## isolated slab with 6 metal-atom layers built from bulk P42/nmc HfO2 in the (101) orientation, indexed on a 3.6 × 3.6 × 5.2 Å cell, with 2 H2O taken up on each face, doped with 2 N for O and 1 O vacancy per 45 Å² cell, dopants in the outermost cation layer at the face with the lower vacuum level before doping
r2SCAN+rVV10 results
remark: not checked against measurements; the doped film is only metastable; sensitive to the arrangement of H
change on doping in the vacuum-level step (face with the higher vacuum level before doping minus face with the lower vacuum level before doping): 0.35 eV

## chlorine-doped c-SrTiO3 (Pm-3m) (Cl on 4.17% of O sites, 2.1×10²¹ Cl atoms per cm³), without spin-orbit coupling, periodic arrangement of neutral dopant atoms, undoped bulk r2SCAN cell dimensions
HSE06 on r2SCAN geometries results
remark: this method missed its lab check; forms that distort the whole host were lower
optical effective mass of the electrons: 0.700 m_e
unscreened plasma energy: 2.03 eV

## orthorhombic Rh1 Si1 (No. 62), Cl hopping between interstitial positions, stable configuration: substitutional Cl on the Si sublattice plus the ejected Si atom
r2SCAN+rVV10 on rescaled r2SCAN geometries results
remark: not checked against measurements; the small cell strains the saddle, raising its energy; the barrier for three-dimensional diffusion is at rougher settings; one hop wasn't confirmed by a DFT saddle, so a barrier may be higher
migration barrier for diffusion in three dimensions (without zero-point energy): 1.59 eV
migration barrier for diffusion in three dimensions (with zero-point energy from r2SCAN): 1.58 eV

## SiO2 (α-cristobalite) (101) having 4.9 F per nm², with HF added at 3.7 per nm², recoil ejection of OSiF2(OH) from the surface, OSiF2(OH) launched as a whole with 12.48 eV along the outward normal, its O having 1 bond to surface Si and lying 2.60 Å below the outermost atom, 1.63 nm² surface cell, T = 0 K, single trajectory
r2SCAN molecular dynamics results
kinetic energy of the OSiF2(OH) along the normal (at 152.47 fs): 0.84 eV
kinetic energy of the OSiF2(OH) along the normal (at 195.97 fs): 0.57 eV
kinetic energy of the OSiF2(OH) along the normal (at 248.18 fs): 0.39 eV

## pristine monoclinic ZrO2(-111), S atom (in F3S; bonded to 3 F, and to O of the surface) of reacted SF4 (split into F3S (on O and Zr) and F (on Zr)), adsorbed at an areal density of 0.75/nm²
r2SCAN on r2SCAN+rVV10 geometries results
remark: other products may be lower; less sure, as electrons probably drifted into a level that the hole pulls down
Bader charge of S (with the core hole, counting its charge): 2.02 e
adsorbate's gain of Bader electrons with the core hole (which overstates the charge transfer): 0.81

## Mo(110) (clean), band of the twist of NH2 bonded to two Mo (mixed with the rock of NH2 bonded to two Mo; wag of NH2 bonded to two Mo; the lower in wavenumber of 2 such; one mode per cell) at the reacting site after the step N2H4 → NH2* + NH2* (N2H4 dissociates at its N-N bond), supercell cross-section 1.1 nm²
rev-vdW-DF2 results
remark: such values missed their lab check in r2SCAN+rVV10; the product may have lower forms
harmonic wavenumber: 615 cm-1

## GaN(11-20) (clean surface), reaction Zn(C2H5)2(g) → ZnC2H5* + C2H5* (dissociative adsorption; ZnC2H5 goes to the N atom and C2H5 to the Ga atom) at two bonded surface atoms (bare Ga and bare N), slab area 1.14 nm² per cell
HSE06-D3(BJ)//r2SCAN+rVV10 results
remark: its k-points omit Γ, so the gap may be too wide
calculated gap of the thin slab with its surface states (before the step): 3.96 eV
highest occupied level of the slab (before the step, relative to vacuum): -6.65 eV
lowest unoccupied level of the slab (before the step, relative to vacuum): -2.69 eV
calculated gap of the thin slab with its surface states (with the products adsorbed): 3.44 eV

## hexagonal La2O3, Y-H pair (Y_{La}–H_{i}), charge 0, spin 1/2, about Cs symmetry, nucleus: O with 4 La at 2.36 to 2.44 Å and 1 H at 2.45 Å, 2.45 Å from the atom with the most spin, mean of 2 alike
HSE results
remark: this charge is never the stable one
net p spin on the atom (in its PAW sphere): 0.053 electrons

## wurtzite AlN, Be-C pair (Be_{Al}–C_{N}), charge +4, C1 symmetry, local vibrational mode: the 2nd highest of 3, shared by the defect's Be and C
PBEsol at r2SCAN's lattice results
harmonic wavenumber (72-site cell, one k-point): 1074 cm-1

## Ru(PhEt)(chd) adsorbed on Ru(10-15) precovered with 11.8 H per nm², 1.69 nm² cell, PhEt: ethylbenzene, chd: 1,3-cyclohexadiene
rev-vdW-DF2 results
remark: this method missed its lab check on clean surfaces; an adsorbate's ring lies on the surface, and has nearly left its metal; a bond is so stretched that an adsorbate may be little more than its pieces; an adsorbed state may be short-lived
change in adsorption energy from the clean surface (positive if weaker): 1.71 eV

## clean (110) face of GaSb, reaction AsH2C(CH3)3(g) → AsH2* + C(CH3)3* (dissociative adsorption; AsH2 goes to the Ga atom and C(CH3)3 to the Sb atom) at two bonded surface atoms (bare Ga and bare Sb), periodic surface cell, 1.58 nm²
ωB97M-V//r2SCAN+rVV10 results
remark: not checked against measurements
adsorption energy before reaction (negative if bound): -1.04 eV
reaction energy (from the separated reactants to the product): -1.09 eV

## zinc-blende ZnS (No. 216), substitutional Ag on the Zn site, spin state with total moment 2 μB for defect charge +1 and 1 μB for defect charge 0
DD-r2SCAN results
remark: from an extrapolated curve; such barriers missed their lab check, and real ones can be far lower
classical capture barrier from the configuration-coordinate curves (hole capture at charge 0): 0.00 eV
Marcus capture barrier (hole capture at charge 0): 0.00 eV

## the first transition state in the aqueous cleavage of the Si-H bond of SiH2(GeH3)-H (a cluster model of SiGe) by NH2O⁻, 3 further explicit waters, etchant at 1 mol/L, associative path; at this point: Si-O forms
ωB97M-V/SMD//B3LYP-D4 results
remark: the vibrations don't confirm a saddle
Si-H Wiberg bond order (bond to the leaving group): 0.96
intrinsic atomic orbital charge on the central Si: 0.46 e
intrinsic atomic orbital charge on the leaving H: -0.14 e
Si-O Wiberg bond order (forming bond): 0.09

## Pt(111) (clean surface), C atom (in C12H9Co2O6; bonded to 2 C, and to 2 Pt of the surface) of reacted dicobalt hexacarbonyl tert-butylacetylene (split into C12H9Co2O6 (on Pt) and H (on Pt)), adsorbed at an areal density of 0.94/nm²
r2SCAN on r2SCAN+rVV10 geometries results
remark: other products may be lower
Bader charge of C (ground state): -0.12 e
Bader charge of C (with the core hole, counting its charge): -1.01 e
adsorbate's gain of Bader electrons with the core hole (which overstates the charge transfer): 1.15

## Ga2O3 in the amorphous phase, H atom (of a hydroxyl; nearest O at 0.987 and 1.69 Å; its O has Ga at 1.89 Å (which has 5 O), Ga at 1.99 Å (4 O)) at interstitial H (charge -1; as a hydroxyl; nearest metals Ga at 2.4 Å, Ga at 2.5 Å, Ga at 2.7 Å, Ga at 2.7 Å and Ga at 2.8 Å)
r²SCAN results
remark: such values missed their lab check, which had only other elements; a learned potential made the glass; metals trap two of the electrons
quadrupole coupling C_Q of ²H: 0.222 MHz
field-gradient asymmetry η: 0.08

## surface step acac* → CH3C(O)CHC(CH2)O* + H* on the Al-terminated Ni2Al3(10-11) surface, acac: acetylacetonate
harmonic transition-state theory on rev-vdW-DF2 results
remark: this method missed its lab check on barriers
log10 of the forward rate constant in s⁻¹ (200 °C): 5.5
log10 of the forward rate constant in s⁻¹ (300 °C): 6.7
log10 of the forward rate constant in s⁻¹ (400 °C): 7.6
log10 of the backward rate constant in s⁻¹ (300 °C, per site at unit coverages): 0.3

## CH3CH2CH2CH2 on a C54 TiSi2(131) surface terminated by both Si and Ti atoms (indexed with a < b < c)
optB88-vdW//rev-vdW-DF2 results
remark: the same calculation in rev-vdW-DF2 missed its lab check
formation energy (against CH4(g) and H2(g)): 1.60 eV

## non-crystalline In–Ga–Zn oxide with [In]:[Ga]:[Zn] = 2:1:3, O atom (of a hydroxyl; neighbours Zn at 1.94 Å (which has 5 O), Zn at 1.97 Å (5 O); H at 0.966 Å; 0.97 Å from the defect) at interstitial H (charge -1; as a hydroxyl; nearest metals Zn at 2.3 Å, Zn at 2.4 Å, Ga at 2.7 Å, Zn at 2.9 Å and Ga at 3.0 Å)
r²SCAN results
remark: such values missed their lab check; a learned potential made the glass; it may ionize in a larger cell; metals trap two of the electrons, and in HSE06 such forms are almost never as stable as charge +1
quadrupole coupling C_Q of ¹⁷O: -7.54 MHz
field-gradient asymmetry η: 0.61

## Pt2Si (I4/mmm), free-standing 1.32 nm thick (101) film, 12 atomic layers, both faces Pt-terminated and cut 0.82 Å above the next Si layer, 300 K, current along [1-1-1]
PBEsol + non-self-consistent spin-orbit coupling on rescaled r2SCAN geometries results
remark: not checked against measurements
ballistic conductance per width: 6.87 G₀/nm
ballistic conductance per cross-sectional area: 0.406 ×10¹⁵ S/m²
ratio to the bulk's ballistic conductance per area: 0.536
ratio to the bulk's conductivity (at the same constant relaxation time): 0.397

## parallel bilayer of GaSe-type InS on ZrSe2 sliding from AbC AbbA to AbC BccB stacking, stacking sequence read from the bottom up, capital letters denote anions, lattice-matched by strain
r2SCAN+rVV10 results
remark: not checked against measurements
sliding barrier (out of AbC AbbA stacking): 22.82 meV per unit cell
sliding barrier per area (out of AbC AbbA stacking): 1.802 meV/Å²
sliding barrier (out of AbC BccB stacking): 9.25 meV per unit cell
peak interlayer shear stress (out of AbC AbbA stacking): 379 MPa

## Cl diffusion along the coincidence interface of Ir(111) with N-terminated wurtzite AlN(000-1), surface cell ratio 4:3, misorientation 30°, ε1 = 1% and ε2 = 1% in AlN
GGA-PBEsol results
remark: the same calculation in r2SCAN missed its lab check; an idealized interface
migration barrier of the Cl interstitial or interstitialcy (along [-101]): 1.50 eV
migration barrier of the Cl interstitial or interstitialcy (along [1-21]): 1.50 eV

## bare Rh(111), band of the Rh-O stretch of O bonded to Mo and Rh (2 modes per cell) at the reacting site after the step MoO2Cl2 → MoO2Cl* + Cl*, 1.0 nm² cell
GGA-PBEsol results
remark: such values missed their lab check in r2SCAN+rVV10; the product may have lower forms
harmonic wavenumber (intensity-weighted mean): 378 cm-1

## gas-phase oxidative addition Ir(hfac)(CO)2 + CH4 -> IrH(hfac)(CH3)(CO)2 (hfac = hexafluoroacetylacetonate), hfac: hexafluoroacetylacetonate
transition-state theory with Eckart tunneling on ωB97M-V//ωB97X-D3(BJ) results
remark: this method missed its lab check on rates; may be far slower at low pressure
log10 of the rate constant in cm³ molecule⁻¹ s⁻¹ (100 °C, high-pressure limit): -32.7
log10 of the rate constant in cm³ molecule⁻¹ s⁻¹ (200 °C, high-pressure limit): -28.4
log10 of the rate constant in cm³ molecule⁻¹ s⁻¹ (300 °C, high-pressure limit): -25.5
log10 of the rate constant in cm³ molecule⁻¹ s⁻¹ (400 °C, high-pressure limit): -23.5

## Sc(acac)3 adsorbed on Al/Sc-terminated Al3Sc(111) precovered with 15.3 Al per nm², 2.03 nm² cell, acac: acetylacetonate
rev-vdW-DF2 results
remark: the surface itself rearranges; an adsorbed state may be short-lived
Sc-C bond length within the adsorbate: 2.68 Å

## rock-salt MgO, Na-Na pair (Na_{Mg}–Na_{Mg}), charge-state-specific ground-state geometry
HSE results
remark: the supercell may bias an open shell's anisotropy; not checked against measurements
change in formation energy at a hydrostatic volume change of -1.5% (charge -1, Fermi level at the valence band top): 179 meV
change in formation energy at a hydrostatic volume change of +1.5% (charge -1, Fermi level at the valence band top): -179 meV
change in formation energy at -2% biaxial strain in the (001) plane in the most favourable orientation (charge -1, Fermi level at the valence band top): 259 meV
change in formation energy at +2% biaxial strain in the (001) plane in the most favourable orientation (charge -1, Fermi level at the valence band top): -359 meV
change in formation energy at -1% strain under uniaxial stress along [110] in the most favourable orientation (charge -1, Fermi level at the valence band top): 12 meV
change in formation energy at +1% strain under uniaxial stress along [110] in the most favourable orientation (charge -1, Fermi level at the valence band top): -141 meV

## B-Nb2O5 (No. 15), substitutional Ag on the Nb site, under the most favourable growth conditions for the dopant, Δμ_Ag = 0 eV and Δμ_Nb = -7.36 eV relative to the elemental phases
r2SCAN with HSE06 band edges results
remark: not checked against measurements
formation energy with Fermi level at valence band top (charge -1): 6.98 eV
formation energy with Fermi level at valence band top (charge -2): 8.51 eV
formation energy with Fermi level at valence band top (charge -3): 10.60 eV
formation energy with Fermi level at valence band top (charge -4): 13.32 eV
formation energy with Fermi level in mid gap: 4.45 eV

## 4H-SiC, Al-Cl pair (Al_{Si}–Cl_{C}), 4H polytype, charge -2, on the C site with 4 Si at 1.88 to 1.90 Å and the Si site with 4 C at 1.88 to 1.89 Å, atom: Si with 3 C at 1.85 Å and 3 Si at 2.47 to 2.49 Å, 2.6 Å from the defect
HSE06 ΔSCF on r2SCAN geometries results
remark: such values missed their lab check; the frozen core may make Si's shifts 10 to 20% too large
core-level Si 2p binding-energy shift (relative to the same site in the perfect crystal): -1.78 eV
core-level Si 2p binding-energy shift (relative to the mean over Si's sites in the perfect crystal): -1.76 eV

## 1L Ga2Se2Te (α-In2Se3 prototype, bottom→top Se-Ga-Te-Ga-Se), AbCaB stacking (octahedral metals, centred middle anion), cell fixed to the polar form
GGA-PBEsol results
remark: not checked against measurements; rough, as the gap is nearly or fully closed; the gap closes away from the polar form, so it's sensitive to the k-mesh; the polar form is unstable
energy relative to the polar form: 58.67 meV per 5-atom cell

## shorted MFM stack of RuAl(110)/o-Hf0.5Zr0.5O2(001) (Pca21)/RuAl(110), 8 cation planes thick, ordered alloy, CsCl-type RuAl strained to fit the film, abrupt single-domain model, polarization counted from cubic fluorite, with 1/2 O removed and 1/2 N added for each outermost cation at its top interface, polarized away from the top interface, at the interface that the polarization points toward
r2SCAN+rVV10 results
remark: not checked against measurements; the film reconstructed here
areal density of contacts from the film's O to the electrode's Al: 5.0 per nm²
shortest length of contacts from the film's O to the electrode's Al: 1.83 Å
mean length of contacts from the film's O to the electrode's Al: 1.91 Å
areal density of contacts from the film's O to the electrode's Ru: 7.6 per nm²
shortest length of contacts from the film's O to the electrode's Ru: 2.17 Å
mean length of contacts from the film's O to the electrode's Ru: 2.33 Å

## IrAl (Pm-3m), Au migration by the vacancy mechanism, on Ir's site, paired with a vacancy of Ir
RPBE on r2SCAN geometries results
remark: the same calculation in r2SCAN missed its lab check; an upper bound
activation energy of diffusion at a fixed vacancy concentration: 4.11 eV

## rhombohedral LaAlO3, substitutional B on the Al site
DD-RSH-CAM results
distance from the B atom to its nearest neighbour, O (charge +4): 1.44 Å
displacement of the B atom from the lattice site (charge +4): 0.60 Å
distance from the B atom to its nearest neighbour, O (charge +2): 1.45 Å
displacement of the B atom from the lattice site (charge +2): 0.68 Å
distance from the B atom to its nearest neighbour, O (charge 0): 1.38 Å
displacement of the B atom from the lattice site (charge 0): 0.91 Å

## hydrolytic Si–N scission mediated by aqueous NH3 in a SiH(OH)2-NHSiH3 cluster representing silicon nitride, with 3 extra explicit water molecules and 1 M etchant, via an associative route
ωB97M-V/SMD//B3LYP-D4 results
remark: this method missed its lab check; ωB97M-V's Si-N barriers are far below those from measured etch rates
gas-phase electronic part of the Gibbs energy barrier at 25 °C: -47.9 kJ/mol
continuum solvation part of the Gibbs energy barrier at 25 °C: 35.1 kJ/mol
zero-point part of the Gibbs energy barrier at 25 °C: 10.8 kJ/mol
thermal enthalpy part of the Gibbs energy barrier at 25 °C: -5.8 kJ/mol
entropic (-TΔS) part of the Gibbs energy barrier at 25 °C: 65.6 kJ/mol